Q: What does r2SCAN+rVV10//rev-vdW-DF2 give for Mo(C₆H₆)₂* → Mo(C₆H₆)* + C₆H₆* on Mo(111) (remark: this method puts whole depositions too far uphill)?
A: The ΔE of reaction with adsorbates at infinite separation is -4.49 eV.

Q: What does optB88-vdW//rev-vdW-DF2 give for the reaction Ni(acac)* → Ni* + acac* on Al-terminated NiAl(100) (acac: acetylacetonate) (remark: this method puts whole depositions too far uphill)?
A: The ΔE of reaction with adsorbates at infinite separation is -0.51 eV.

Task: estimate the r2SCAN+rVV10//rev-vdW-DF2 result for the reaction H2O* + O* → 2 OH* on Ir(100) (remark: not checked against measurements).
Answer: ΔE of reaction with adsorbates at infinite separation -0.59 eV

Q: What does RPBE//rev-vdW-DF2 give for the elementary step SiCl₂F₂* → SiCl₂F* + F* on the Si-terminated (210) surface of HfSi (cell with b < c < a) (remark: not checked against measurements)?
A: The ΔE of reaction with adsorbates at infinite separation is -1.41 eV.

Q: What does r2SCAN+rVV10 give for the ligand transfer F* + SiCl2(CH3)2 → Cl* + SiFCl(CH3)2, which hands Cl to a top Pb atom (originally bonded to 7 F) on β-PbF2(111) (1.35 nm² cell) (remark: not checked against measurements; may include a rearrangement of the surface)?
A: The ΔE_r from isolated reactants to desorbed products is -0.95 eV.

Q: What does optB88-vdW//rev-vdW-DF2 give for the reaction cyclo[CCHCH2CHCHCHCHCH]* → cyclo[CCCH2CHCHCHCHCH]* + H* on Rh(100) (remark: not checked against measurements)?
A: The ΔE of reaction with adsorbates at infinite separation is -0.09 eV.

Task: estimate the RPBE//rev-vdW-DF2 result for the reaction Hf(MeCp)(CH3)* → Hf(MeCp)* + CH3* on Hf/N-terminated HfN(100) (remark: this method puts whole depositions too far uphill).
Answer: ΔE of reaction with adsorbates at infinite separation 0.25 eV

Task: estimate the r2SCAN+rVV10//rev-vdW-DF2 result for SiCl₂I* dissociation to SiClI* and Cl* on Mo/Si-terminated t-MoSi₂(110) (remark: not checked against measurements).
Answer: ΔE of reaction with adsorbates at infinite separation -0.16 eV

Q: What does rev-vdW-DF2//r2SCAN+rVV10 give for the reaction O-GaMe2* + H2O → O-GaMe(OH)* + CH4 (co-reactant's ligand exchange; following O-H* + GaMe3 → O-GaMe2* + CH4; the grafted Ga is bonded to one O and one OH of the surface) on hydroxylated α-Al₂O₃(0001), with 15.3 bridging OH per nm² (1.37 nm² cell) (remark: not checked against measurements)?
A: The ΔE from infinitely separated reactants to infinitely separated products is -0.81 eV, the reaction energy from separated reactants to separated products at the most favorable site found is -1.13 eV, the reaction energy from isolated reactants to adsorbed products (before desorption) is -1.01 eV and the desorption energy of the gas-phase product is 0.19 eV.

Task: estimate the r2SCAN+rVV10//rev-vdW-DF2 result for the surface step MoBr₂* + H* ⟶ MoBr* + HBr* on Mo₅Si₃(110) terminated by Si (remark: this method puts whole depositions too far uphill).
Answer: ΔE of reaction with adsorbates at infinite separation 2.69 eV

Q: What does rev-vdW-DF2//r2SCAN+rVV10 give for the etch step *ZnF2 + *O + HF(g) + HF(g) → *ZnF2-F + *O-H + HF(g), where F is shared with Zn and Zn (HF splitting its H-F bond over ZnF2 and O, with a second HF as the proton's relay) on fluorinated wurtzite ZnO(0001) with 5.6 F per nm² in bridging sites (1.08 nm² cell) (remark: not checked against measurements; other bonds change too; the polar slab has an unscreened field; the product isn't quite the equation's)?
A: The relative energy of the separated products (separated reactants = 0) is -0.58 eV, the reaction energy from separated reactants to adsorbed products is -1.37 eV and the desorption energy of the gas-phase product is 0.79 eV.

Task: estimate the r2SCAN on r2SCAN+rVV10 geometries result for the reaction Si-OH + H2S → Si-SH + H2O of one molecule with one Si-OH bond in amorphous SiO₂ with one OH group per six Si atoms (Si₃₆O₇₅H₆ model) (mean over 3 typical bonds) (remark: the same calculation in r2SCAN+rVV10 missed its lab check on reaction energies; the glass is a bond-switching model).
Answer: ΔE_r (free gas + empty glass → reacted glass + free gaseous byproduct, < 0 if favorable) 0.85 eV

Task: estimate the rev-vdW-DF2 result for COH* → OH* + C* on θ-CuAl₂(101) (Al/Cu termination) (remark: not checked against measurements; the surface itself rearranges).
Answer: ΔE of reaction with adsorbates at infinite separation -1.52 eV

Task: estimate the r2SCAN+rVV10 result for the reaction NH2* → NH* + H* (decomposition of an adsorbed fragment; the group's H moves to a surface Ge atom that is three or more bonds from its site, and its N atom bonds to a surface Ge atom that is bonded to its site) at the two atoms of one dimer (Ge-NH2 and Ge-H) on otherwise clean Ge(001)-2×1 (2.56 nm² cell) (remark: not checked against measurements).
Answer: reaction energy 0.65 eV and energy of reaction to the product, lowest-energy site found 0.51 eV

Task: estimate the optB88-vdW//rev-vdW-DF2 result for *CH₃CHCHC → *CH₂CHCHC + *H on the Al/Ru-terminated RuAl(110) facet (remark: not checked against measurements).
Answer: ΔE of reaction with adsorbates at infinite separation -0.01 eV

Task: estimate the optB88-vdW//rev-vdW-DF2 result for the reaction Zr(C₂H₄)Cl₃* → ZrCl₃* + C₂H₄* on Al-terminated D0₂₃-ZrAl₃(110) (remark: this method puts whole depositions too far uphill).
Answer: ΔE of reaction with adsorbates at infinite separation 0.52 eV

Task: estimate the PBE0-D3(BJ) on r2SCAN+rVV10 geometries result for the reaction Ge-O + HCl → Ge-Cl + H-O of one molecule with one Ge-O bond in amorphous GeO2 (at one 1.75 Å bond picked for a low transition state, with the attacked Ge bonded to 4 O, and the leaving O to 2 Ge at an angle of 128° to the bond) (remark: the same calculation in r2SCAN+rVV10 missed its lab check on reaction energies; a learned potential made the glass).
Answer: E(product) − E(empty glass) − E(free molecule) -0.37 eV

Task: estimate the ωB97M-V//r2SCAN+rVV10 result for the reaction O-Hf(C5H5)(NMe2)2* + O → O-HfO(C5H5)(NMe2)* + NMe2 (ligand's substitution by a radical; following O-H* + HfCp(NMe2)3 → O-Hf(C5H5)(NMe2)2* + HNMe2; the grafted Hf is bonded to two O of the surface) on hydroxylated monoclinic HfO2(-111), with 2.3 terminal OH and 2.3 bridging OH per nm² (1.31 nm² cell) (remark: not checked against measurements; other bonds change too).
Answer: reaction energy after desorption of the gaseous product, relative to the separated reactants -1.90 eV

Q: What does optB88-vdW//rev-vdW-DF2 give for CH₃OH* → CH₃* + OH* over Ru(0001) precovered with 1,3-cyclohexadiene at 1.9 nm⁻² (1.59 nm² cell, chd: 1,3-cyclohexadiene) (remark: not checked against measurements)?
A: The ΔE of reaction with adsorbates at infinite separation is -0.77 eV.

Task: estimate the optB88-vdW//rev-vdW-DF2 result for the reaction Ti(N(CH3)2)CpN* → Ti(N(CH3)2)(Cp)* + N* on N/Ti-terminated TiN(100) (remark: this method puts whole depositions too far uphill).
Answer: ΔE of reaction with adsorbates at infinite separation 2.61 eV

Q: What does rev-vdW-DF2 give for BHBr₂* → BBr₂* + H* on W(110) (remark: not checked against measurements)?
A: The ΔE of reaction with adsorbates at infinite separation is -0.07 eV.

Q: What does r2SCAN+rVV10 give for the etch step (*N)2SiF2 + HF(g) + H2O(g) → (*N)SiF3 + *NH + H2O(g) (HF breaking the Si-N back bond, with H2O as the proton's relay; once the site has reacted with 1 HF) on amorphous Si3N4 with 4.3 NH2 and 4.3 NH per nm² (at the Si that starts bonded to F at 1.59, F at 1.60, N at 1.71 and N at 1.73 Å, whose 1.71 Å bond breaks, 1.16 nm² cell) (remark: not checked against measurements; its edge-sharing tetrahedra may be unusually reactive; one patch of a glass that a learned potential made; one site of one small amorphous model; the surface is metastable, as it has a lower form)?
A: The relative energy of the separated products (separated reactants = 0) is -0.97 eV and the reaction energy from separated reactants to adsorbed products is -1.44 eV.

Q: What does r2SCAN+rVV10//rev-vdW-DF2 give for the elementary step CHCHCC* → CHCC* + CH* on Ti₅Si₃(0001) with mixed Si/Ti termination (remark: not checked against measurements; run without spin, with rev-vdW-DF2's change with spin added; the program warned about an electronic state)?
A: The ΔE of reaction with adsorbates at infinite separation is -0.88 eV.

Task: estimate the r2SCAN+rVV10//rev-vdW-DF2 result for C₂H₅(ads) → CH₃(ads) + CH₂(ads) on Ni₂Al₃(101̄1) with Al termination (remark: not checked against measurements).
Answer: ΔE of reaction with adsorbates at infinite separation -0.44 eV